{"compound": "Ni₅Sn₂", "space_group": "P4/mmm", "method": "MACE-MPA-0 (machine-learned potential)", "enthalpy of formation [eV atom⁻¹]": -0.09}
{"compound": "Ge", "space_group": "P43212", "system": "+3% biaxial strain in the (100) plane, other dimensions held", "method": "revPBE0", "computed band gap E_g [eV]": 1.31}
{"compound": "Ir₂AgCu₃Al₂", "space_group": "R3m", "system": "-1% equibiaxial strain in (0001)", "method": "PBEsol", "computed band gap E_g [eV]": 0.00}
{"compound": "ScGeBiTe4", "system": "sheet, +1.5% biaxial strain in its plane", "method": "mTASK", "directionally averaged hole effective mass (harmonic mean) [m0]": 0.540}
{"compound": "AuTaS3", "space_group": "Cmcm", "system": "at 12 GPa", "method": "PBEsol", "average volume per atom [Å^3/atom]": 16.3}
{"compound": "Bi₂Te₃ (dibismuth tritelluride)", "space_group": "P3̄m1", "system": "+2% biaxial (0001) strain at constant perpendicular cell length", "method": "PET-OMAD-S+D3(BJ) (machine-learned potential)", "total energy per atom referenced to zero strain [meV atom⁻¹]": 5.869, "mean in-plane stress σ_∥ (positive = tensile) [GPa]": 1.337}
{"compound": "Zn2SnSe4", "space_group": "I-4", "method": "OFR2", "m_e* [m0]": 0.14}
{"compound": "TiGeO₄", "space_group": "I4̄", "system": "-0.75% equibiaxial strain in (001)", "method": "BEEF-vdW", "computed band gap E_g [eV]": 4.27}